Computed values

We ran rev-vdW-DF2//r2SCAN+rVV10 on the reaction Ru(PhEt)(Et-chd·H)* + H2 → RuH(PhEt)* + Et-chd·H2 on amorphous HfO2 with 6.7 OH per nm², carrying the product of O-H* + Ru(PhEt)(Et-chd) → O-Ru(PhEt)(Et-chd·H)* (1.19 nm² cell) (remark: not checked against measurements; one patch of a glass that a learned potential made; the precursor's own reaction is doubtful) and found that its reaction energy from the separated reactants to the adsorbed products is 0.86 eV, its reaction energy from the separated reactants to the separated products is 0.99 eV and its by-product desorption energy is 0.12 eV.
When the reaction C2H5S* → C2H5* + S* at a full inhibitor layer of diethyl sulfide (bound by Et2S → C2H5S* + C2H5*; 2.2 per nm²) on bare TiN(100) (1.78 nm² cell) is calculated with r2SCAN+rVV10 (remark: the reference surface relaxed to a lower form), the S–C separation at the saddle point for the bond that breaks is 2.71 Å, the TS imaginary frequency (lower bound) is 282 1/cm and the zero-point energy correction to the activation energy is -0.09 eV.
We ran transition-state theory on rev-vdW-DF2//r2SCAN+rVV10 on the reaction Zr(NMe2)4 → Zr(NMe2)3* + NMe2* (Zr(NMe2)4 = tetrakis(dimethylamido)zirconium) at a full inhibitor layer of aniline (bound by aniline → C6H6N* + ½ H2; 2.7 per nm²) on bare W(110) (1.48 nm² cell, gas at 10 Pa) (remark: not checked against measurements; an unconfirmed saddle; with estimated vibrations) and found that its log10 k_fwd (k_fwd in s⁻¹, adsorbed reactant) at 250 °C is -11.7.
We ran transition-state theory on r2SCAN+rVV10 on the reaction CoCp(CO)2 → Co(C5H5)(CO)* + CO (CoCp(CO)2 = dicarbonyl(cyclopentadienyl)cobalt) at a full inhibitor layer of acetic acid (bound by AcOH + OH* → C2H3O2* + H2O; 3.4 per nm²), less one molecule per cell, on a-SiO₂ (4.1 OH/nm²) (supercell area 1.45 nm², p_gas = 10 Pa) (remark: not checked against measurements; a higher saddle may lie on the way; no saddle was found; one patch of a glass that a learned potential made; the products lie above the transition state; the slab has a lower form; with estimated vibrations) and found that its base-10 logarithm of the per-site net rate in s⁻¹ at 150 °C, assuming no competing reactions is -17.4, its base-10 logarithm of the per-site net rate in s⁻¹ at 250 °C, assuming no competing reactions is -13.9 and its base-10 logarithm of the per-site net rate in s⁻¹ at 350 °C, assuming no competing reactions is -11.6.
When the reaction Ru(tmm)(CO)3 → Ru(tmm)(CO)2* + CO* (Ru(tmm)(CO)3 = tricarbonyl(trimethylenemethane)ruthenium) at a full inhibitor layer of benzenethiol (bound by PhSH → C6H5S* + ½ H2; 1.9 per nm²) on clean Ru(0001) (supercell area 1.57 nm², p_gas = 10 Pa) is calculated with transition-state theory on optB88-vdW//r2SCAN+rVV10 (remark: not checked against measurements; from a constrained structure, not a true saddle; the inhibitors move aside, over an unknown barrier; the product can fall back, so it assumes a further step that takes 1 s; the top may be a constrained point on the way into the layer; with estimated vibrations), the base-10 logarithm of the per-site net rate in s⁻¹ at 150 °C, assuming no competing reactions is -8.6, the base-10 logarithm of the per-site net rate in s⁻¹ at 250 °C, assuming no competing reactions is -9.7 and the base-10 logarithm of the per-site net rate in s⁻¹ at 350 °C, assuming no competing reactions is -10.4.
When the reaction [C9H21NO3Si]H* + Ru(EtCp)2 → [C9H21NO3Si]Ru(EtCp)* + EtCpH (Ru(EtCp)2 = bis(ethylcyclopentadienyl)ruthenium) at a full inhibitor layer of (3-aminopropyl)triethoxysilane (bound by APTES → SiC9H22NO3* + H*; 1.7 per nm²), less one molecule per cell, on amorphous Si₃N₄ surface with 4.3 NH₂ nm⁻² and 4.3 NH nm⁻² (surface cell area 1.16 nm²) is calculated with ωB97M-V//r2SCAN+rVV10 (remark: not checked against measurements; its edge-sharing tetrahedra may be unusually reactive; one patch of a glass that a learned potential made; the slab has a lower form), the ETS − E(separated reactants) is 2.44 eV, the barrier height measured from the adsorbed state is 3.82 eV, the reaction energy from the separated reactants to the adsorbed products is 1.95 eV and the reaction energy from the separated reactants to the separated products is 2.56 eV.
We ran transition-state theory on rev-vdW-DF2//r2SCAN+rVV10 on bis(hexafluoroacetylacetonato)copper adsorbed on a full inhibitor layer of aniline (bound by aniline → C6H6N* + ½ H2; 5.4 per nm²) on clean Cu(111) (supercell area 1.48 nm², p_gas = 10 Pa) (remark: not checked against measurements; crowded by its periodic images; with estimated vibrations) and found that its log10 of the equilibrium fractional coverage by the intact molecule at 250 °C, ignoring reactions is -6.3.
When the reaction [C4H9S]* + Si(NCO)4 → NCO* + [C4H9S]Si(NCO)3 at a full inhibitor layer of butanethiol (bound by BuSH → C4H9S* + ½ H2; 5.9 per nm²), less one molecule per cell, on bare Mo(110) (1.54 nm² cell, gas at 10 Pa) is calculated with transition-state theory on r2SCAN+rVV10 (remark: not checked against measurements; from a constrained structure, not a true saddle; the separated products may be too high; the top may be a constrained point on the way into the layer; with estimated vibrations), the base-10 logarithm of the per-site net rate in s⁻¹ at 150 °C, assuming no competing reactions is -14.4, the base-10 logarithm of the per-site net rate in s⁻¹ at 250 °C, assuming no competing reactions is -12.8 and the base-10 logarithm of the per-site net rate in s⁻¹ at 350 °C, assuming no competing reactions is -11.7.